Computed values

non-crystalline Ga2O3, 72 Ga atoms, quenched sample no. 3, free of defects | HSE06 on r2SCAN geometries (remark: such values missed their lab check; a learned potential made the glass) | mean absolute ⁷¹Ga quadrupolar coupling constant C_Q over all sites: 17.8 MHz | mean absolute ⁷¹Ga C_Q of the 29 GaO4 sites: 18.2 MHz | mean absolute ⁷¹Ga C_Q of the 40 GaO5 sites: 17.6 MHz | mean absolute ⁷¹Ga C_Q of the 3 GaO6 sites: 17.4 MHz
melt-quenched amorphous InGaZnO4 (quench rate 270 K/ps), 24 Ga atoms, quenched sample no. 5, free of defects | r2SCAN (remark: such values missed their lab check; a learned potential made the glass) | mean absolute ⁷¹Ga quadrupolar coupling constant C_Q over all sites: 19.1 MHz | mean absolute ⁷¹Ga C_Q of the 16 GaO4 sites: 18.4 MHz | mean absolute ⁷¹Ga C_Q of the 8 GaO5 sites: 20.6 MHz
a-In–Ga–Zn–O with cation ratio In:Ga:Zn = 2:1:1, 18 Ga atoms, quenched sample no. 2, free of defects | r2SCAN (remark: such values missed their lab check; a learned potential made the glass) | mean absolute ⁷¹Ga quadrupolar coupling constant C_Q over all sites: 15.7 MHz | mean absolute ⁷¹Ga C_Q of the 12 GaO4 sites: 17.1 MHz | mean absolute ⁷¹Ga C_Q of the 6 GaO5 sites: 13.0 MHz
amorphous gallium-zinc oxide (1:1 Ga:Zn), 36 Ga atoms, quenched sample no. 1, free of defects | r2SCAN with semicore states (remark: such values missed their lab check; a learned potential made the glass) | mean absolute ⁷¹Ga quadrupolar coupling constant C_Q over all sites: 17.3 MHz | mean absolute ⁷¹Ga C_Q of the 30 GaO4 sites: 17.4 MHz | mean absolute ⁷¹Ga C_Q of the 6 GaO5 sites: 16.5 MHz